DFT results

La3Rh4Bi2Sb2 in P-3m1; r2SCAN meta-GGA; G-modulus 13.9 GPa; tensile modulus 39.8 GPa; Poisson ratio 0.43; mass density 9.29 g/cm³; inverse volume compressibility 88.0 GPa; universal anisotropy index A^U 8.2
Mg10Zn3Ga3 in P-62m; r2SCAN meta-GGA; bulk resistivity times mean free path along the axis where the product is largest 17.4 ×10⁻¹⁶ Ω m²